First-principles data

Task: estimate the r²SCAN result for Rh2PtSb (space group P4/mmm).
Answer: incompressibility 224 GPa

Q: What does r²SCAN give for KNa2GaO3 (space group Pnma)?
A: The incompressibility is 63 GPa.

Task: estimate the r²SCAN result for KNa2YSi6O15 (space group Imma).
Answer: incompressibility 67 GPa

Task: estimate the r2SCAN+U result for MgMn2Sb4O12 (space group P1).
Answer: incompressibility 100 GPa